SiO2/Si0.5Ge0.5(001) strained to Si, Si dangling bond (backed by two Si and one Ge, a centre of the Pb family) with added F near the interface, z = 0.9 Å into Si0.5Ge0.5, with z = 0 at interface 1; r2SCAN meta-GGA (remark: one site in one model; shallow levels aren't counted; a lower structure may be missing); stable charge across the gap of Si0.5Ge0.5 0.00 e